compound; symmetry; case; method; BSE refractive index at 589 nm; experiment
y-YPS; -; -; HSE06+BSE; 1.829; Y2Si2O7 (phase not stated): refractive index = 1.738 (at 589 nm, middle principal value)
La2ScAlO6; C2/m; -; G0W0+BSE; 2.192; -
NaMg2AlSeS3; Cm; -2% biaxial strain in the (010) plane; HSE06+BSE; 2.306; -
InSiO₃; #162; -3% [11̄00] uniaxial strain, lateral dimensions fixed; G0W0+BSE; 1.892; -
LiAlO2; Aem2; -; HSE06+BSE; 1.758; LiAlO2 (orthorhombic, Pna21): refractive index = 1.615 (at 589 nm, greatest principal value)
rhombohedral BiAlO₃; #161; -; G0W0+BSE; 2.518; -
ScGa3N4; P-43m; -; HSE06+BSE; 2.489; -
CdSn₂O₂Cl₂; #12; -; HSE06+BSE; 2.471; -
monoclinic zinc tungsten oxide; -; P = 20 GPa; HSE06+BSE; 2.399; ZnWO4 (P2/c) at ambient pressure: refractive index = 2.19 (single crystal, at 633 nm)
Mg3ZnIn2P2N8; P1; -; HSE06+BSE; 2.268; -
ilmenite-type magnesium metagermanate; -; uniaxial [11̄00] strain of -0.5%; HSE06+BSE; 1.897; unstrained MgGeO3 (phase not stated): refractive index = 1.755 (at 589 nm, middle principal value)
Pb2ScTaO6; Pmm2; on the lattice of Pb2FeTaO6; G0W0+BSE; 2.646; unstrained Pb2ScTaO6 (perovskite): refractive index = 2.589 (single crystal, at 457 nm, prism critical angle)
KYbBr3; Pm-3m; -; HSE06+BSE; 1.917; -
ordered MgSn₀.₅Si₀.₅N₂; #121; -; HSE06+BSE; 2.319; -
xenon (Xe); #194; P = 6 GPa; HSE06+BSE; 1.950; Xe (solid, Fm-3m) at ambient pressure: refractive index = 1.49 (at 488 nm, 60 K)
HfO2; P42/nmc; +1.5% shear strain between [001] and [110]; HSE06+BSE; 2.251; unstrained HfO2 (phase not stated): refractive index = 1.95 (infrared)